hexagonal CuIn (No. 194) (+3% uniaxial deformation along [1$\bar{1}$00]) was studied in DFT-LDA, where its DOS within ~0.2 eV of E$_F$ equals 0.412 states/eV per atom, its ⟨v$_F$⟩ equals 10.60 10⁵ m/s, its elastic strain energy equals 1.659 meV per atom and its tension-positive uniaxial stress equals 1.058 GPa.
monoclinic PbGe (No. 8) (constrained to the SnGe lattice) was studied in v2-sregTM, where its DOS within ~0.2 eV of E$_F$ equals 0.347 states/eV per atom.
Within DFT (PBEsol), SnGe4 (R3m) (+0.8% uniaxial strain along [0001]) is found to have a DOS within ~0.2 eV of E$_F$ of 0.060 states/eV per atom, an elastic strain energy of 0.586 meV per atom and a tension-positive uniaxial stress of 0.857 GPa.
Within HSE12s, trigonal Zr$_3$S$_4$Te$_2$ (No. 156) is found to have a DOS within ~0.2 eV of E$_F$ of 0.134 states/eV per atom.
orthorhombic Si$_2$Te (No. 63) was studied in r2SCAN+rVV10, where its DOS within ~0.2 eV of E$_F$ equals 0.087 states/eV per atom.
Within optB88-vdW, orthorhombic PdCu$_3$ (No. 25) is found to have a DOS within ~0.2 eV of E$_F$ of 0.306 states/eV per atom and a ⟨v$_F$⟩ of 7.627 10⁵ m/s.
Within r2SCAN meta-GGA, tetragonal VPd$_2$Ni (No. 123) is found to have a DOS within ~0.2 eV of E$_F$ of 1.222 states/eV per atom and a ⟨v$_F$⟩ of 3.184 10⁵ m/s.
Within r2SCAN+SOC, L10 VPt (remark: doubtful: the average over energy may be far from the value at the Fermi level itself, and can even change the other way) is found to have a DOS within ~0.2 eV of E$_F$ of 0.626 states/eV per atom.
Fe5NiGa2 (I4/mmm) (-3% biaxial strain in the (100) plane, other dimensions held) was studied in r2SCAN+rVV10, where its DOS within ~0.2 eV of E$_F$ equals 0.487 states/eV per atom, its spin polarization near E$_F$ equals -65.06 %, its max. atomic spin moment m$_s$ equals 2.608 Bohr magnetons, its elastic strain energy equals 32.17 meV per atom and its mean in-plane stress σ$_∥$ (positive = tensile) equals -15.86 GPa.
Within r2SCAN meta-GGA, hexagonal Zr$_3$Ag$_2$PdAl$_3$ (No. 189) (constrained to the Zr$_3$Rh$_2$PdAl$_3$ lattice) is found to have a DOS within ~0.2 eV of E$_F$ of 0.432 states/eV per atom.
Within mBEEF, monoclinic CuSn$_2$ (No. 12) is found to have a DOS within ~0.2 eV of E$_F$ of 0.350 states/eV per atom.
orthorhombic Sc$_2$Ni$_2$Ge (No. 71) (under biaxial strain of +1% in the (010) plane) was studied in r2SCAN meta-GGA, where its DOS within ~0.2 eV of E$_F$ equals 0.678 states/eV per atom, its elastic strain energy equals 2.157 meV per atom and its mean in-plane stress σ$_∥$ (positive = tensile) equals 2.195 GPa.
hexagonal Ti$_4$C$_2$SbP (No. 187) was studied in HISS, where its DOS within ~0.2 eV of E$_F$ equals 0.392 states/eV per atom.
Within HSE06 hybrid DFT, molybdenum (Mo) (under biaxial strain of +1.6% in the (111) plane) is found to have a DOS within ~0.2 eV of E$_F$ of 0.449 states/eV per atom and a ⟨v$_F$⟩ of 9.499 10⁵ m/s.
Within HSE06 hybrid DFT, tetragonal HfIr$_2$Ga (No. 139) is found to have a DOS within ~0.2 eV of E$_F$ of 0.172 states/eV per atom and a ⟨v$_F$⟩ of 10.85 10⁵ m/s.
Within DFT-LDA, trigonal ZrNbCSi (No. 164) is found to have a DOS within ~0.2 eV of E$_F$ of 0.385 states/eV per atom.